Relaxed structures from a DFT study of Mn substituting for Si at the coincidence interface of C54 TiSi2(001) with Ru(0001)

They can include metastable forms and reference structures, such as a clean host or a free molecule. Learned potentials proposed many of the starting structures, and made any amorphous part.

A slab (MnRu48Si55Ti28, net moment 2.8 μB), relaxed in r2SCAN with the first 24 atoms held:
132
Lattice="9.5153 0 0 4.7153 8.2648 0 0 0 34.15" pbc="T T F"
Ru 4.803 2.753 12.722
Ru 9.56 2.753 12.722
Ru 7.16 6.886 12.722
Ru 11.917 6.886 12.722
Ru 0.071 0.02 12.765
Ru 4.828 0.02 12.765
Ru 2.451 1.391 12.802
Ru 7.209 1.391 12.802
Ru 2.429 4.152 12.765
Ru 7.186 4.152 12.765
Ru 4.808 5.523 12.802
Ru 9.566 5.523 12.802
Si 1.7 2.829 14.694
Si 6.458 2.829 14.694
Si 4.114 4.127 14.698
Si 8.872 4.127 14.698
Si 4.057 6.962 14.694
Si 8.815 6.962 14.694
Si 6.471 8.259 14.698
Si 11.229 8.259 14.698
Ti 4.128 1.396 14.869
Ti 8.885 1.396 14.869
Ti 6.485 5.529 14.869
Ti 11.243 5.529 14.869
Ru 1.663 0.004 6.504
Ru 6.421 0.004 6.504
Ru 4.032 1.383 6.506
Ru 8.79 1.383 6.506
Ru 1.649 2.764 6.504
Ru 6.407 2.764 6.504
Ru 4.021 4.136 6.504
Ru 8.779 4.136 6.504
Ru 6.39 5.515 6.506
Ru 11.148 5.515 6.506
Ru 4.007 6.897 6.504
Ru 8.765 6.897 6.504
Ru 0.073 0.011 8.525
Ru 4.831 0.011 8.525
Ru 2.446 1.387 8.524
Ru 7.203 1.387 8.524
Ru 4.816 2.761 8.523
Ru 9.574 2.761 8.523
Ru 2.431 4.144 8.525
Ru 7.188 4.144 8.525
Ru 4.803 5.519 8.525
Ru 9.561 5.519 8.524
Ru 7.174 6.894 8.523
Ru 11.932 6.894 8.523
Ru 1.664 0.004 10.619
Ru 6.421 0.004 10.619
Ru 4.026 1.385 10.639
Ru 8.784 1.385 10.639
Ru 1.639 2.765 10.62
Ru 6.396 2.765 10.619
Ru 4.021 4.136 10.62
Ru 8.779 4.136 10.619
Ru 6.384 5.517 10.639
Ru 11.142 5.517 10.639
Ru 3.996 6.897 10.62
Ru 8.754 6.897 10.62
Si 0.667 0.8 16.947
Si 5.425 0.8 16.947
Ti 5.358 3.549 16.913
Ti 10.117 3.552 16.919
Si 3.022 4.929 16.945
Si 7.781 4.933 16.947
Ti 7.717 7.684 16.921
Ti 12.475 7.684 16.913
Si 2.935 2.164 16.96
Si 7.692 2.165 16.956
Si 5.293 6.297 16.955
Si 10.051 6.297 16.959
Si 3.045 0.814 19.093
Si 7.804 0.811 19.074
Si 5.328 2.157 19.078
Si 10.098 2.151 19.084
Ti 2.995 3.546 19.085
Ti 7.754 3.544 19.084
Si 5.408 4.941 19.067
Si 10.164 4.942 19.085
Si 7.693 6.284 19.08
Si 12.449 6.287 19.065
Ti 5.349 7.679 19.081
Ti 10.103 7.683 19.084
Si 4.163 0.088 21.226
Si 8.929 0.093 21.205
Ti 1.813 1.484 21.24
Ti 6.566 1.478 21.203
Si 4.218 2.888 21.235
Si 8.971 2.866 21.223
Si 6.518 4.21 21.198
Si 11.283 4.21 21.212
Ti 4.165 5.603 21.191
Ti 8.927 5.609 21.227
Si 6.565 7.011 21.214
Si 11.33 7.013 21.196
Si 6.514 0.084 23.329
Ti 8.955 1.458 23.349
Si 6.577 2.877 23.33
Ti 6.568 5.591 23.308
Ti 11.301 5.633 23.302
Si 4.167 6.985 23.305
Si 1.813 0.061 23.37
Ti 4.169 1.49 23.364
Si 1.831 2.92 23.4
Si 8.928 4.196 23.36
Si 4.101 4.263 23.398
Si 8.939 7.004 23.368
Si 5.265 6.202 25.322
Ti 12.463 7.695 25.443
Si 0.669 0.701 25.498
Si 5.387 0.827 25.484
Si 7.694 2.093 25.454
Si 2.969 2.301 25.545
Ti 5.402 3.518 25.493
Si 7.761 4.885 25.451
Si 10.159 6.283 25.466
Ti 10.055 3.44 25.577
Ti 7.728 7.66 25.564
Mn 2.982 4.987 25.698
Ti 5.1 7.278 27.512
Si 7.634 0.75 27.625
Si 2.994 1.059 27.646
Ti 7.949 3.437 27.568
Si 10.198 5.104 27.564
Si 7.594 6.024 27.572
Ti 9.882 7.709 27.591
Si 10.02 1.694 27.695
Si 5.432 2.128 27.669
Ti 3.143 3.703 27.811
Si 12.167 6.534 27.876
Si 5.641 4.525 27.978

A slab (MnRu48Si55Ti28, net moment 3.9 μB), relaxed in r2SCAN with the first 24 atoms held:
132
Lattice="9.5153 0 0 4.7153 8.2648 0 0 0 34.15" pbc="T T F"
Ru 4.803 2.753 12.722
Ru 9.56 2.753 12.722
Ru 7.16 6.886 12.722
Ru 11.917 6.886 12.722
Ru 0.071 0.02 12.765
Ru 4.828 0.02 12.765
Ru 2.451 1.391 12.802
Ru 7.209 1.391 12.802
Ru 2.429 4.152 12.765
Ru 7.186 4.152 12.765
Ru 4.808 5.523 12.802
Ru 9.566 5.523 12.802
Si 1.7 2.829 14.694
Si 6.458 2.829 14.694
Si 4.114 4.127 14.698
Si 8.872 4.127 14.698
Si 4.057 6.962 14.694
Si 8.815 6.962 14.694
Si 6.471 8.259 14.698
Si 11.229 8.259 14.698
Ti 4.128 1.396 14.869
Ti 8.885 1.396 14.869
Ti 6.485 5.529 14.869
Ti 11.243 5.529 14.869
Mn 11.93 6.894 4.55
Ru 6.383 0.071 6.484
Ru 4.053 1.381 6.5
Ru 8.79 1.384 6.501
Ru 6.399 2.746 6.499
Ru 1.638 2.784 6.498
Ru 4.022 4.135 6.501
Ru 8.798 4.135 6.498
Ru 6.378 5.536 6.501
Ru 11.114 5.454 6.487
Ru 4.08 6.895 6.482
Ru 8.763 6.897 6.5
Ru 6.371 8.252 6.499
Ru 0.078 0.02 8.533
Ru 4.819 0.012 8.534
Ru 2.445 1.388 8.521
Ru 7.209 1.398 8.533
Ru 4.818 2.758 8.522
Ru 9.575 2.764 8.521
Ru 2.437 4.134 8.534
Ru 7.188 4.145 8.522
Ru 4.808 5.51 8.534
Ru 9.551 5.519 8.533
Ru 7.171 6.894 8.522
Ru 11.932 6.894 8.505
Ru 1.667 0.005 10.62
Ru 6.422 0.003 10.611
Ru 4.024 1.386 10.639
Ru 8.785 1.384 10.642
Ru 1.638 2.762 10.62
Ru 6.396 2.768 10.62
Ru 4.021 4.136 10.623
Ru 8.778 4.134 10.62
Ru 6.386 5.516 10.639
Ru 11.143 5.52 10.631
Ru 3.995 6.898 10.611
Ru 8.754 6.896 10.623
Si 0.667 0.798 16.947
Si 5.424 0.8 16.946
Ti 10.116 3.549 16.916
Ti 5.36 3.551 16.915
Si 3.023 4.929 16.946
Si 7.782 4.93 16.948
Ti 7.717 7.682 16.916
Ti 12.474 7.681 16.915
Si 2.935 2.163 16.959
Si 7.693 2.165 16.959
Si 5.293 6.295 16.959
Si 10.051 6.294 16.959
Si 3.048 0.808 19.084
Si 7.803 0.808 19.077
Si 5.33 2.154 19.075
Si 10.091 2.151 19.076
Ti 2.992 3.546 19.086
Ti 7.748 3.545 19.088
Si 5.407 4.941 19.081
Si 10.162 4.941 19.08
Si 7.694 6.284 19.076
Si 12.453 6.286 19.072
Ti 5.352 7.678 19.085
Ti 10.106 7.679 19.081
Si 4.168 0.081 21.212
Si 8.926 0.088 21.204
Ti 1.81 1.478 21.218
Ti 6.567 1.484 21.208
Si 4.216 2.879 21.222
Si 8.973 2.877 21.217
Si 6.518 4.212 21.223
Si 11.278 4.208 21.213
Ti 4.164 5.6 21.212
Ti 8.924 5.609 21.215
Si 6.571 7.001 21.218
Si 11.325 7.006 21.203
Si 1.794 0.08 23.343
Si 6.543 0.081 23.317
Ti 4.187 1.473 23.335
Ti 8.939 1.478 23.334
Ti 11.316 5.609 23.321
Si 4.188 7.005 23.315
Si 1.827 2.887 23.361
Si 6.588 2.879 23.366
Si 4.147 4.208 23.379
Si 8.91 4.204 23.354
Ti 6.569 5.609 23.355
Si 8.961 7.001 23.361
Si 10.09 6.236 25.444
Si 5.32 6.306 25.431
Ti 12.492 7.671 25.435
Si 5.383 0.72 25.457
Si 0.629 0.839 25.465
Si 7.724 2.114 25.485
Si 2.995 2.162 25.466
Ti 10.127 3.564 25.527
Si 7.786 4.931 25.534
Si 2.963 4.983 25.527
Ti 7.697 7.669 25.515
Ti 5.361 3.516 25.564
Si 7.783 0.761 27.58
Si 2.981 0.944 27.574
Si 5.363 1.858 27.613
Si 10.066 2.095 27.581
Ti 3.046 3.544 27.572
Ti 7.631 3.476 27.599
Si 5.334 5.173 27.551
Si 12.42 6.288 27.648
Ti 10.038 7.506 27.554
Ti 5.351 7.717 27.555
Si 7.689 6.123 27.662

A slab (MnRu48Si55Ti28, net moment 4.2 μB), relaxed in r2SCAN with the first 24 atoms held:
132
Lattice="9.5153 0 0 4.7153 8.2648 0 0 0 34.15" pbc="T T F"
Ru 4.803 2.753 12.722
Ru 9.56 2.753 12.722
Ru 7.16 6.886 12.722
Ru 11.917 6.886 12.722
Ru 0.071 0.02 12.765
Ru 4.828 0.02 12.765
Ru 2.451 1.391 12.802
Ru 7.209 1.391 12.802
Ru 2.429 4.152 12.765
Ru 7.186 4.152 12.765
Ru 4.808 5.523 12.802
Ru 9.566 5.523 12.802
Si 1.7 2.829 14.694
Si 6.458 2.829 14.694
Si 4.114 4.127 14.698
Si 8.872 4.127 14.698
Si 4.057 6.962 14.694
Si 8.815 6.962 14.694
Si 6.471 8.259 14.698
Si 11.229 8.259 14.698
Ti 4.128 1.396 14.869
Ti 8.885 1.396 14.869
Ti 6.485 5.529 14.869
Ti 11.243 5.529 14.869
Mn 10.356 6.872 4.49
Ru 6.443 0.043 6.49
Ru 4.035 1.377 6.49
Ru 8.776 1.386 6.503
Ru 1.656 2.774 6.502
Ru 6.416 2.752 6.502
Ru 4.008 4.136 6.502
Ru 8.782 4.143 6.488
Ru 6.395 5.526 6.504
Ru 11.172 5.474 6.494
Ru 3.999 6.897 6.488
Ru 8.718 6.901 6.491
Ru 6.385 8.255 6.502
Ru 0.071 0.012 8.519
Ru 4.829 0.015 8.527
Ru 2.445 1.385 8.518
Ru 7.21 1.401 8.544
Ru 4.818 2.762 8.516
Ru 9.575 2.762 8.517
Ru 2.438 4.129 8.546
Ru 7.188 4.145 8.519
Ru 4.801 5.519 8.519
Ru 9.559 5.517 8.526
Ru 7.157 6.894 8.541
Ru 11.935 6.893 8.523
Ru 1.662 0.009 10.62
Ru 6.421 0.003 10.614
Ru 4.026 1.386 10.636
Ru 8.789 1.385 10.639
Ru 1.637 2.76 10.62
Ru 6.393 2.769 10.62
Ru 4.027 4.136 10.62
Ru 8.779 4.135 10.616
Ru 6.382 5.513 10.64
Ru 11.141 5.519 10.633
Ru 3.997 6.897 10.616
Ru 8.754 6.897 10.614
Si 0.667 0.798 16.947
Si 5.425 0.8 16.945
Ti 10.117 3.55 16.916
Ti 5.36 3.551 16.914
Si 3.023 4.929 16.946
Si 7.782 4.93 16.947
Ti 7.717 7.682 16.916
Ti 12.475 7.682 16.915
Si 2.936 2.163 16.959
Si 7.694 2.165 16.959
Si 5.294 6.295 16.959
Si 10.051 6.295 16.959
Si 3.048 0.808 19.083
Si 7.804 0.808 19.077
Si 5.331 2.154 19.075
Si 10.092 2.152 19.076
Ti 2.993 3.547 19.087
Ti 7.749 3.545 19.088
Si 5.408 4.941 19.081
Si 10.162 4.942 19.08
Si 7.694 6.284 19.076
Si 12.453 6.286 19.072
Ti 5.353 7.678 19.084
Ti 10.107 7.679 19.081
Si 4.169 0.082 21.212
Si 8.927 0.088 21.204
Ti 1.811 1.478 21.218
Ti 6.567 1.484 21.207
Si 4.217 2.879 21.222
Si 8.974 2.878 21.216
Si 6.519 4.212 21.223
Si 11.278 4.209 21.213
Ti 4.165 5.601 21.212
Ti 8.924 5.61 21.215
Si 6.572 7.001 21.217
Si 11.326 7.006 21.203
Si 1.795 0.081 23.343
Si 6.544 0.082 23.317
Ti 4.188 1.474 23.335
Ti 8.94 1.479 23.334
Ti 11.317 5.609 23.321
Si 4.189 7.005 23.315
Si 1.828 2.887 23.361
Si 6.589 2.879 23.366
Si 4.148 4.208 23.379
Si 8.911 4.205 23.354
Ti 6.57 5.609 23.355
Si 8.962 7.001 23.361
Si 10.091 6.237 25.444
Si 5.322 6.307 25.431
Ti 12.493 7.671 25.435
Si 5.384 0.72 25.457
Si 0.63 0.84 25.465
Si 7.725 2.114 25.485
Si 2.996 2.163 25.466
Ti 10.128 3.564 25.527
Si 7.787 4.931 25.534
Si 2.964 4.984 25.527
Ti 7.698 7.669 25.515
Ti 5.362 3.517 25.564
Si 7.784 0.761 27.58
Si 2.983 0.945 27.574
Si 5.365 1.859 27.613
Si 10.067 2.096 27.581
Ti 3.047 3.545 27.572
Ti 7.632 3.476 27.598
Si 5.334 5.173 27.551
Si 12.421 6.289 27.648
Ti 10.039 7.507 27.553
Ti 5.352 7.718 27.555
Si 7.69 6.123 27.662

A slab (MnRu48Si55Ti28, net moment 2.5 μB), relaxed in r2SCAN with the first 24 atoms held:
132
Lattice="9.5153 0 0 4.7153 8.2648 0 0 0 34.15" pbc="T T F"
Ru 4.803 2.753 12.722
Ru 9.56 2.753 12.722
Ru 7.16 6.886 12.722
Ru 11.917 6.886 12.722
Ru 0.071 0.02 12.765
Ru 4.828 0.02 12.765
Ru 2.451 1.391 12.802
Ru 7.209 1.391 12.802
Ru 2.429 4.152 12.765
Ru 7.186 4.152 12.765
Ru 4.808 5.523 12.802
Ru 9.566 5.523 12.802
Si 1.7 2.829 14.694
Si 6.458 2.829 14.694
Si 4.114 4.127 14.698
Si 8.872 4.127 14.698
Si 4.057 6.962 14.694
Si 8.815 6.962 14.694
Si 6.471 8.259 14.698
Si 11.229 8.259 14.698
Ti 4.128 1.396 14.869
Ti 8.885 1.396 14.869
Ti 6.485 5.529 14.869
Ti 11.243 5.529 14.869
Ru 1.663 0.004 6.504
Ru 6.421 0.003 6.504
Ru 4.032 1.383 6.506
Ru 8.79 1.383 6.506
Ru 1.649 2.764 6.504
Ru 6.407 2.764 6.504
Ru 4.021 4.136 6.504
Ru 8.778 4.136 6.504
Ru 6.39 5.515 6.506
Ru 11.147 5.515 6.506
Ru 4.007 6.897 6.504
Ru 8.765 6.897 6.504
Ru 0.073 0.011 8.525
Ru 4.831 0.011 8.525
Ru 2.446 1.387 8.524
Ru 7.203 1.387 8.524
Ru 4.816 2.761 8.523
Ru 9.574 2.761 8.522
Ru 2.431 4.144 8.525
Ru 7.188 4.144 8.525
Ru 4.803 5.519 8.524
Ru 9.561 5.519 8.524
Ru 7.174 6.894 8.523
Ru 11.932 6.894 8.522
Ru 1.664 0.004 10.619
Ru 6.421 0.004 10.619
Ru 4.026 1.385 10.639
Ru 8.784 1.385 10.639
Ru 1.639 2.765 10.619
Ru 6.396 2.765 10.619
Ru 4.021 4.136 10.619
Ru 8.779 4.136 10.619
Ru 6.384 5.517 10.639
Ru 11.142 5.517 10.639
Ru 3.996 6.897 10.62
Ru 8.754 6.897 10.619
Si 0.665 0.796 16.947
Si 5.422 0.798 16.947
Ti 5.358 3.549 16.916
Ti 10.115 3.549 16.915
Si 3.022 4.929 16.947
Si 7.78 4.93 16.948
Ti 7.716 7.681 16.915
Ti 12.473 7.681 16.916
Si 2.934 2.162 16.958
Si 7.692 2.163 16.958
Si 5.292 6.295 16.959
Si 10.049 6.295 16.958
Si 3.049 0.806 19.081
Si 7.803 0.808 19.081
Si 5.332 2.151 19.075
Si 10.091 2.152 19.072
Ti 2.99 3.544 19.084
Ti 7.747 3.544 19.085
Si 5.403 4.939 19.082
Si 10.159 4.94 19.078
Si 7.69 6.283 19.074
Si 12.45 6.283 19.075
Ti 5.349 7.677 19.088
Ti 10.106 7.676 19.084
Si 4.163 0.071 21.216
Si 8.92 0.081 21.212
Ti 1.807 1.47 21.208
Ti 6.563 1.476 21.215
Si 4.21 2.871 21.213
Si 8.968 2.872 21.209
Si 6.522 4.216 21.217
Si 11.278 4.214 21.207
Ti 4.164 5.606 21.216
Ti 8.922 5.612 21.213
Si 6.571 7.004 21.222
Si 11.328 7.001 21.213
Si 6.555 0.065 23.338
Ti 4.192 1.468 23.329
Ti 8.949 1.483 23.334
Si 1.834 2.874 23.32
Si 8.899 4.212 23.33
Ti 11.301 5.599 23.337
Si 4.185 7.014 23.342
Si 1.782 0.079 23.355
Si 6.576 2.88 23.35
Si 4.153 4.205 23.357
Ti 6.55 5.61 23.351
Si 8.961 6.999 23.374
Si 5.383 0.739 25.447
Si 2.969 2.162 25.442
Ti 10.13 3.537 25.442
Si 0.635 0.867 25.5
Si 7.723 2.146 25.455
Ti 5.362 3.539 25.54
Si 2.99 4.943 25.496
Si 7.773 4.917 25.503
Si 10.101 6.211 25.515
Si 5.324 6.318 25.458
Ti 7.697 7.664 25.527
Ti 12.494 7.668 25.508
Si 2.974 0.937 27.544
Si 7.825 0.896 27.552
Si 5.337 1.916 27.57
Ti 3.096 3.514 27.599
Ti 7.569 3.489 27.607
Si 5.342 5.185 27.591
Si 12.3 6.121 27.637
Ti 10.072 7.634 27.575
Ti 5.348 7.744 27.563
Si 10.074 2.271 27.678
Si 7.801 6.096 27.651
Mn 10.062 4.842 27.815
